Simulation summary

## LaYSb [P4/nmm]
DFT (r2SCAN) results
D(E) averaged from about 0.4 eV below to about 0.4 eV above E<sub>F</sub>: 0.907 states/eV per atom
highest phonon frequency at q = 0 for the cell used in the calculation: 182.2 cm⁻¹

## tetragonal Pb<sub>3</sub>SnS<sub>4</sub> [No. 123]
hybrid DFT (HSE06) results
lowest optical-branch frequency at the BZ center (negative for an imaginary mode): -103.6 cm⁻¹

## tetragonal CuMnSb [No. 129]
DFT (PBEsol) results
density: 8.057 g cm⁻³
mean nearest-neighbour distance: 2.549 Å
lattice parameter along the a axis: 3.572 Å
lattice constant c: 7.760 Å
average distance from the Cu site to its 10 nearest neighbors: 2.796 Å

## double perovskite Sr2AlTaO6 [Fm-3m], -2.4% uniaxial strain along [001]
hybrid DFT (HSE06) results
remark: without LO-TO splitting
top zone-centre optical mode: 901 cm⁻¹

## cubic La<sub>2</sub>Rh [No. 225]
DFT (r2SCAN) results
lowest optical-branch frequency at the BZ center (negative for an imaginary mode): 75.90 cm⁻¹

## monoclinic K<sub>2</sub>HfBr<sub>6</sub> [No. 12], at the lattice parameters of Tl<sub>2</sub>HfBr<sub>6</sub>
DFT (r2SCAN) results
remark: without LO-TO splitting
top zone-centre optical mode: 204 cm⁻¹

## ZrWGeSi3 [P4mm]
DFT (r2SCAN) results
electrical resistivity at 300 K: 20.3 μΩ-cm

## hexagonal LaPt<sub>4</sub>Zn [No. 187]
DFT (r2SCAN) results
cell volume per atom: 18.5 Å^3/atom

## orthorhombic VIr, +2.4% uniaxial deformation along [010]
AM05 results
D(E) averaged from about 0.2 eV below to about 0.2 eV above E<sub>F</sub>: 0.735 states/eV per atom
average Fermi velocity: 2.472 10⁵ m/s

## IrPdSi [F-43m]
DFT-LDA results
D(E) averaged from about 0.2 eV below to about 0.2 eV above E<sub>F</sub>: 0.342 states/eV per atom
average Fermi velocity: 8.698 10⁵ m/s
VRH shear modulus G: 87.57 GPa
VRH Young's modulus: 234.7 GPa
C<sub>11</sub>: 433.1 GPa
C<sub>12</sub>: 150.1 GPa

## trigonal Pb<sub>2</sub>GeSe<sub>2</sub>Te [No. 156], at the lattice parameters of Pb<sub>2</sub>SnSe<sub>2</sub>Te
DFT (PBEsol) results
remark: without LO-TO splitting
top zone-centre optical mode: 152 cm⁻¹

## tetragonal Cs<sub>2</sub>ZnCl<sub>2</sub>Br<sub>2</sub> [No. 139]
PET-OMAD-S (machine-learned potential) results
cell volume per atom: 31.9 Å^3/atom